First-principles data

At the r²SCAN+D3(BJ) level, PbH$_{3}$BCl$_{5}$NSi (space group No. 11) shows a mean distance from the Pb site to its 3 nearest neighbours of 1.734 Å.